Compound	Space group	Method	Remark	Formation energy [eV per atom]
monoclinic AlInB₂N₄	Pm	vdW-DF-cx	doubtful: it includes the strain energy of another functional's geometry	-0.9